Calculated properties

| crystal | case | functional | remark | wave number (harmonic) [cm-1] |
|---|---|---|---|---|
| α-cristobalite SiO2(101) with 4.9 single silanols per nm² | band of the symmetric Mo-Cl stretch of Cl bonded to Mo (one mode per cell) at the reacting site before the step O-MoCl4* + BEt3 → O-MoEtCl3* + BEt2Cl (earlier: MoCl5 binds at O-H and loses Cl as HCl), 1.6 nm² cell | rev-vdW-DF2 | such values missed their lab check in r2SCAN+rVV10; less sure, as it couples to atoms that were held | 391 |
| β-Si$_3$N$_4$(10$\bar{1}$0) with 4.5 NH$_2$/nm² and 4.5 NH/nm² | band of the twist of NH2 bonded to Hf and Si (mixed with the wag of NH2 bonded to Hf and Si; rock of CH3 bonded to N; one mode per cell) at the reacting site after the step N-H* + Hf(NMe2)4 → N-Hf(NMe2)3* + HNMe2, 1.3 nm² cell | GGA-PBEsol | such values missed their lab check in r2SCAN+rVV10; the product may have lower forms | 1076 |